AlB2N3 (Cmc2_1, #36), under biaxial strain of +1% in the (001) plane | PET-OMat-S (machine-learned potential) | lattice thermal conductivity (κxx + κyy + κzz)/3 at room temperature 84.55 W m⁻¹ K⁻¹ | directionally averaged lattice thermal conductivity at room temperature without isotope scattering 88.19 W m⁻¹ K⁻¹